Computed values

1. Ti4C3N (space group R-3m): r2SCAN meta-GGA shear modulus 211 GPa, Young's modulus 502 GPa, Poisson ratio 0.19, density 5.03 g/cm³, hydrostatic bulk modulus 271 GPa, universal anisotropy index 0.00
2. ScZr2Rh (space group P4mm, No. 99): r2SCAN meta-GGA electrons per atom (filled shells, Sc 3d) 1.7, band centre from the Fermi level (filled shells, Sc 3d) -1.89 eV, electrons per atom (filled shells, Zr 4d) 3.1, band centre from the Fermi level (filled shells, Zr 4d) -1.59 eV, electrons per atom (filled shells, Rh 4d) 8.4, band centre from the Fermi level (filled shells, Rh 4d) -3.02 eV
3. La3MnO6 (space group Cmc2_1, No. 36): HSE06 hybrid DFT calculated least direct gap 2.27 eV
4. PdPt3In (space group Pnma, No. 62): r2SCAN meta-GGA permittivity at 633 nm (ε1) -7.0, permittivity at 633 nm (ε2) 23
5. Sc2FeRh5B2 (space group P4/mbm, No. 127): r2SCAN meta-GGA electrons per atom (filled shells, B 2p) 2.5, band centre from the Fermi level (filled shells, B 2p) -4.55 eV
6. LiUTiS4 (space group Imma): r2SCAN meta-GGA calculated band gap with spin-orbit coupling 0.00 eV
7. Cs3PdF6 (space group P4/mnc, No. 128): r2SCAN meta-GGA nearest neighbours (Pd–F) 1.96 Å, nearest neighbours (Cs–F) 2.86 Å
8. HfZr2Ni3PdAs4 (space group Pm, No. 6): r2SCAN meta-GGA electrons per atom (filled shells, Pd 4d) 9.2, band centre from the Fermi level (filled shells, Pd 4d) -3.91 eV, electrons per atom (filled shells, As 4s) 1.5, band centre from the Fermi level (filled shells, As 4s) -12.18 eV, electrons per atom (filled shells, As 4p) 3.8, band centre from the Fermi level (filled shells, As 4p) -4.33 eV
9. La2RuRh3As4 (space group P-4m2, No. 115): r2SCAN meta-GGA interband ε2 (0.5 eV) 48, interband ε2 (0.75 eV) 28, interband ε2 (1 eV) 25, interband ε2 (1.25 eV) 27, interband ε2 (1.5 eV) 19, interband ε2 (2 eV) 18
10. CsPb2F5 (space group I4/mmm, No. 139): r²SCAN+rVV10 shifted to the HSE06 gap refractive index at 589 nm (across c) 1.86, refractive index at 589 nm (along c) 1.80
11. Er4OsBr4 (space group C2/c): r²SCAN+rVV10 electrons per atom (filled shells, Er 5d) 1.9, band centre from the valence band top (filled shells, Er 5d) -2.76 eV, electrons per atom (filled shells, Os 5d) 6.9, band centre from the valence band top (filled shells, Os 5d) -2.47 eV, electrons per atom (filled shells, Br 4p) 5.3, band centre from the valence band top (filled shells, Br 4p) -5.70 eV
12. SiSe2 (space group I4/mcm, No. 140): r²SCAN+rVV10 (remark: elastically unstable) density 3.42 g/cm³ [measured: SiSe2 (phase not stated): density 3.665 g/cm³]
13. V3Ni5Sb5 (space group C2, No. 5): r2SCAN meta-GGA electrons per atom (filled shells, V 3d) 4.0, band centre from the valence band top (filled shells, V 3d) -1.93 eV, electrons per atom (filled shells, Ni 3d) 8.9, band centre from the valence band top (filled shells, Ni 3d) -2.44 eV, electrons per atom (filled shells, Sb 5s) 1.6, band centre from the valence band top (filled shells, Sb 5s) -9.83 eV
14. NaBaLaH6 (space group P3, No. 143): r2SCAN meta-GGA mean Bader basin volume (Na) 10.6 Å³, mean Bader basin volume (Ba) 26.2 Å³, mean Bader basin volume (La) 21.9 Å³, mean Bader basin volume (H) 13.0 Å³
15. Sc3MnRu2 (space group P4/mmm): r2SCAN meta-GGA formation energy -0.47 eV/atom
16. Ba6NSe2I3 (space group C2/m, No. 12): r²SCAN+rVV10 volume 36.2 Å³/atom
17. ordered Hf0.5Ti0.5Ni (space group R-3m, No. 166): r2SCAN meta-GGA mean interband ε2 from 800 to 2500 nm 42
18. Y5SnBi4 (space group I4/m, No. 87): r²SCAN+rVV10 interband ε2 (3 eV) 11, interband ε2 (5 eV) 8.2
19. CoSBr (space group Pmmn): r²SCAN+rVV10 electron mass within layers 0.49 m_e, electron density of states mass 1.7 m_e, effective density of conduction states at 300 K 5.5e+19 per cm³, distance to the next conduction band 0.00 eV, hole mass 0.29 m_e, hole mass within layers 0.20 m_e
20. LaVSi3 (space group P63/mmc): r2SCAN meta-GGA magnetic moment 0.00 μB/atom
21. Ba2PtPuO6 (space group C2/m, No. 12): HSE06 hybrid DFT calculated least direct gap 1.14 eV
22. Pa(SeO3)2F (space group C2/c, No. 15): r2SCAN meta-GGA hole mass (at 14° from [101]) 2.1 m_e, hole mass (along b) 2.6 m_e, hole mass (at 6° from [10−1]) 4.8 m_e
23. rock-salt CeAs: r²SCAN+rVV10 magnetic moment 0.47 μB/atom
24. Pb2ScNbO6 (space group P21/c): r2SCAN meta-GGA energy above hull 24 meV/atom, cohesive energy 5.83 eV/atom, density 8.07 g/cm³, formation energy with spin-orbit coupling -2.446 eV/atom